fcc elemental ruthenium (3 1 1) surface, film 9.2 angstroms in thickness by optB88-vdW (remark: doubtful: it includes the strain energy of another functional's geometry) => surface formation energy 3.15 J/m²
trigonal Sr$_2$MgH$_6$ (10$\bar{1}$0) surface (space group P$\bar{3}$m1), film 9.4 angstroms in thickness by PET-OMAD-S (machine-learned potential) => surface formation energy 0.69 J/m²
monoclinic PdAg$_2$ (1 0 0) surface (space group C2/m), film 12.7 angstroms in thickness by MACE-MPA-0 (machine-learned potential) => surface formation energy 1.15 J/m²
rhombohedral Pb$_4$SnSe$_5$ (11$\bar{2}$0) surface (space group R$\bar{3}$m), film 8.7 angstroms in thickness by r²SCAN (remark: doubtful: it includes the strain energy of another functional's geometry) => surface formation energy 0.30 J/m²
hexagonal NaIn$_2$ (10$\bar{1}$1) surface (space group P6/mmm), film 8.3 angstroms in thickness by GGA-PBE => surface formation energy 0.33 J/m²
NiCu5 (space group Cmmm), (010) surface, 21.2 Å film by optB88-vdW (remark: doubtful: it includes the strain energy of another functional's geometry) => surface formation energy 1.83 J/m²
orthorhombic ordered Ga$_{0.5}$Al$_{0.5}$N (1 0 0) surface (space group Pmn2$_1$), film 6.3 angstroms in thickness by GGA-PBE => surface formation energy 1.90 J/m²
orthorhombic Ru$_5$Si$_3$ (1 0 0) surface (space group Pbam), film 10.4 angstroms in thickness by BLYP (remark: doubtful: it includes the strain energy of another functional's geometry) => surface formation energy 1.58 J/m²
B2 RuTi (1 1 0) surface (space group Pm$\bar{3}$m), film 6.5 angstroms in thickness by GGA-PBEsol => surface formation energy 2.85 J/m²
SnGeN2 (space group Ima2), (010) surface, 7.8 Å film by MACE-MPA-0 (machine-learned potential) => surface formation energy 0.72 J/m²
trigonal ordered Cd$_{0.5}$Mg$_{0.5}$S (11$\bar{2}$0) surface (space group P3m1), film 6.1 angstroms in thickness by PET-OMAD-S (machine-learned potential) => surface formation energy 0.50 J/m²
fcc calcium metal (1 1 0) surface, film 17.4 angstroms in thickness by PET-OMAD-S (machine-learned potential) => surface formation energy 0.50 J/m²